{"formula": "bixbyite In2O3", "sg": "Ia-3, #206", "case": "Si–vacancy complex (Si_In–V_O), charge +3, C1 symmetry, local vibrational mode: the 2nd highest of 4", "xc": "DFT (r2SCAN)", "kinetic energy distribution (KED) fraction for the more strongly contributing of 2 O atoms located 1.66 Å from the defect Si": 0.33, "fractional contribution of the defect's silicon atom to the kinetic energy of the mode": 0.33, "fractional contribution to the mode's kinetic energy from the smaller contributor of 2 oxygen atoms 1.66 Å from the defect's silicon": 0.26, "fractional contribution to the kinetic energy of the mode from one oxygen atom located 1.69 Å from the defect silicon": 0.04, "angle between ⟨100⟩ and the displacement of the defect Si atom [°]": 24}
{"formula": "alpha-quartz GeO2", "case": "Hf–Si complex (Hf_Ge–Si_Ge), charge 0, C1 symmetry, local vibrational mode: the 3rd highest of 9, mainly a stretch of O-Si", "xc": "DFT (r2SCAN)", "remark": "may lie within the host's longitudinal optical band", "fractional contribution to the kinetic energy of the mode from one oxygen atom located 1.64 Å from the defect silicon": 0.59, "fractional contribution of the defect's silicon atom to the kinetic energy of the mode": 0.17, "fractional contribution to the kinetic energy of the mode from one oxygen atom located 1.63 Å from the defect silicon": 0.03}
{"formula": "HfO4Zr", "sg": "Pc, #7", "case": "O–O complex (O_i–O_i), polar orthorhombic phase, Hf and Zr in alternate (001) planes, charge 0, at a 3-fold site of O, C1 symmetry, local vibrational mode: the 2nd highest of 2, mainly a stretch of O-O", "xc": "DFT (r2SCAN)", "remark": "the structure may be metastable in r2SCAN", "mode kinetic energy fraction on O at 1.46 Å from the defect's O": 0.55, "mode kinetic energy fraction on the second of the defect's two O atoms": 0.42}
{"formula": "wurtzite GaN", "sg": "P63mc", "case": "B on Ga's site next to interstitial N, charge 0, Cs symmetry, local vibrational mode: the 5th highest of 10", "xc": "DFT (r2SCAN)", "remark": "may lie within the host's longitudinal optical band", "fractional contribution to the kinetic energy of the mode from one nitrogen atom located 1.66 Å from the defect boron": 0.34, "fractional contribution of the defect's boron atom to the kinetic energy of the mode": 0.18, "mode kinetic energy fraction on N at 1.36 Å from the defect's N": 0.10, "kinetic energy distribution (KED) fraction for the more strongly contributing of 2 N atoms located 1.64 Å from the defect B": 0.09, "fractional contribution to the mode's kinetic energy from the smaller contributor of 2 nitrogen atoms 1.64 Å from the defect's boron": 0.09, "fractional contribution of the defect's nitrogen atom to the kinetic energy of the mode": 0.05}
{"formula": "diamond-cubic Ge", "case": "N–O complex (N_Ge–O_i), at the measured lattice, charge -1, C1 symmetry, local vibrational mode: the 2nd highest of 4", "xc": "DFT (r2SCAN)", "fractional contribution of the defect's nitrogen atom to the kinetic energy of the mode": 0.90, "kinetic energy fraction of the mode localized on a Ge neighbor at 1.76 Å from the defect O": 0.04, "kinetic energy fraction of the mode localized on a Ge neighbor at 1.91 Å from the defect N": 0.04, "fractional contribution of the defect's oxygen atom to the kinetic energy of the mode": 0.03, "angle between ⟨110⟩ and the displacement of the defect N atom [°]": 7}
{"formula": "cubic O3Sc2", "sg": "Ia-3, #206", "case": "H–H complex (H_i–H_i), charge 0, C1 symmetry, local vibrational mode: the 4th highest of 4, mainly a rattling of the whole H2 molecule", "xc": "DFT (r2SCAN)", "remark": "the structure may be metastable in r2SCAN", "mode kinetic energy fraction on the second of the defect's two H atoms": 0.64, "fraction of the mode's kinetic energy on one of the two H atoms of the defect": 0.15, "angular deviation from ⟨110⟩ of the motion of the other atom of the defect's hydrogen pair [°]": 10}
{"formula": "zinc-blende AlAs", "sg": "F-43m, #216", "case": "C–vacancy complex (C_As–V_As), charge 0, Cs symmetry, local vibrational mode: the 4th highest of 11 found about its light atoms, mostly of atoms other than the defect's C", "xc": "DFT (r2SCAN)", "remark": "the defect has a further local mode, which wasn't calculated; may lie within the host's longitudinal optical band", "fractional contribution to the kinetic energy of the mode from one aluminum atom located 1.96 Å from the defect carbon": 0.23, "proportion of the vibrational mode's kinetic energy carried by an Al neighbour 2.04 Å away from the C of the defect (greatest share of 3 such neighbours)": 0.21, "KE(Al)/KE(mode) for Al at 2.04 Å from defect C (2nd highest ratio of 3 such atoms)": 0.20, "proportion of the vibrational mode's kinetic energy carried by an Al neighbour 2.04 Å away from the C of the defect (3rd greatest share of 3 such neighbours)": 0.20}
{"formula": "cubic InP", "sg": "F-43m, #216", "case": "Mg–P complex (Mg_In–P_In), charge -1, C1 symmetry, local vibrational mode: the 6th highest of 14 found about its light atoms, mostly of atoms other than the defect's P and Mg, in a phonon gap", "xc": "DFT (r2SCAN)", "remark": "further local modes may be missing", "kinetic energy fraction of the mode localized on a P neighbor at 2.56 Å from the defect Mg": 0.03}
{"formula": "hexagonal La2O3", "sg": "P-3m1, #164", "case": "Si–Zr complex (Si_La–Zr_La), charge +2, C1 but nearly Cs symmetry, local vibrational mode: the 3rd highest of 4 found about its light atoms, mainly a stretch of O-Si", "xc": "DFT (r2SCAN)", "fractional contribution to the kinetic energy of the mode from one oxygen atom located 1.67 Å from the defect silicon": 0.59, "fractional contribution of the defect's silicon atom to the kinetic energy of the mode": 0.17, "fractional contribution to the kinetic energy of the mode from one oxygen atom located 1.66 Å from the defect silicon": 0.14, "fractional contribution to the kinetic energy of the mode from one oxygen atom located 1.64 Å from the defect silicon": 0.07}
{"formula": "zinc-blende GeSi", "case": "F–O complex (F_i–O_i), an ordered alloy, charge +1, Cs symmetry, local vibrational mode: the 4th highest of 5, in a phonon gap", "xc": "DFT (r2SCAN)", "fractional contribution of the defect's oxygen atom to the kinetic energy of the mode": 0.02, "angle between ⟨111⟩ and the displacement of the defect F atom [°]": 11}
{"formula": "cubic SZn", "case": "vacancy–H complex (V_S–H_i), charge -1, C2v symmetry, local vibrational mode: the highest of 3, an asymmetric Zn-H-Zn stretch", "xc": "DFT (r2SCAN)", "remark": "the cell may be too small", "fractional contribution of the defect's hydrogen atom to the kinetic energy of the mode": 0.99, "angle between ⟨110⟩ and the displacement of the defect H atom [°]": 0}
{"formula": "4H-SiC", "sg": "P63mc", "case": "Mg on Si's site, 4H polytype, charge 0, C3v symmetry, local vibrational mode: the 2nd highest of 3, mostly of atoms other than the defect's Mg, 2-fold degenerate, in a phonon gap", "xc": "DFT (r2SCAN)", "squared amplitude of the normalised mass-weighted eigenvector on a nearby Si atom (4th largest value among 4 such atoms)": 0.03}